Calculated properties

- amorphous In-Ga-Zn oxide (In:Ga:Zn = 3:1:1), O atom (bonded to 1 In and 3 Ga; 2.58 Å from the defect) at an O vacancy holding one H (charge +1; as H on metal; the missing O was bonded to 1 In and 2 Ga; nearest metals Ga at 1.9 Å, Ga at 2.2 Å, In at 2.8 Å, In at 3.4 Å and In at 3.5 Å): HSE06 on r2SCAN geometries (remark: such values missed their lab check; a learned potential made the glass) ¹⁷O quadrupole coupling C_Q (eQV_zz/h) 2.21 MHz
- amorphous indium zinc oxide with an atomic In:Zn ratio of 2:1, O atom (bonded to 2 In and 2 Zn; 2.50 Å from the defect) at an O vacancy with one H 4.4 Å away (charge -1; as H on metal; the missing O was bonded to 2 In and 2 Zn; the metals nearest to the vacant site are In at 1.8 Å, In at 2.0 Å, Zn at 2.2 Å, Zn at 3.2 Å and In at 3.5 Å): r2SCAN meta-GGA (remark: such values missed their lab check; a learned potential made the glass; the structure isn't a minimum in HSE06; it may ionize in a larger cell; metals trap two of the electrons, and in HSE06 such forms are almost never as stable as charge +1) ¹⁷O quadrupole coupling C_Q (eQV_zz/h) 1.95 MHz, electric field gradient asymmetry parameter 0.47